[DFT-r2SCAN] Sr2Pt4AuSn3 (P-4m2): reflectivity at 450 nm = 49 %, reflectivity at 550 nm = 51 %, reflectivity at 633 nm = 56 %, reflectivity at 650 nm = 58 %
[DFT-r2SCAN] Sc₃MgRh₂ (P4/mmm): reflectivity at 450 nm = 35 %, reflectivity at 550 nm = 45 %, reflectivity at 633 nm = 54 %, reflectivity at 650 nm = 54 %
[DFT-r2SCAN] SrGa₂Al₂ (I4/mmm): reflectivity at 450 nm = 59 %, reflectivity at 550 nm = 60 %, reflectivity at 633 nm = 53 %, reflectivity at 650 nm = 51 %
[DFT-r2SCAN] ordered ZrGa₀.₅Al₂.₅ (Pbam): reflectivity at 450 nm = 49 %, reflectivity at 550 nm = 44 %, reflectivity at 633 nm = 46 %, reflectivity at 650 nm = 48 %
[DFT-r2SCAN] NbPd3Al2 (P4/mmm): reflectivity at 450 nm = 44 %, reflectivity at 550 nm = 45 %, reflectivity at 633 nm = 60 %, reflectivity at 650 nm = 61 %
[DFT-r2SCAN] RhIrZn₄Ge₂ (P-6m2): reflectivity at 450 nm = 53 %, reflectivity at 550 nm = 47 %, reflectivity at 633 nm = 45 %, reflectivity at 650 nm = 45 %
[DFT-r2SCAN] Pu₅Ir₃ (I4/mcm): reflectivity at 450 nm = 52 %, reflectivity at 550 nm = 56 %, reflectivity at 633 nm = 59 %, reflectivity at 650 nm = 59 %
[DFT-r2SCAN] Pd₈Ga₂P (C2/m): reflectivity at 450 nm = 49 %, reflectivity at 550 nm = 54 %, reflectivity at 633 nm = 58 %, reflectivity at 650 nm = 58 %